K2Li2ThS4 in C2/m | DFT (r2SCAN) | V/N: 24 A^3/atom